First-principles data

Calculations on Y2TaNbO8 (space group P-1, #2) with r2SCAN (remark: doubtful: the cell and its end members may not have kept one structure) yield a mixing enthalpy with respect to P21/c YNbO4 and P21/c YTaO4 of 0.119 meV per atom.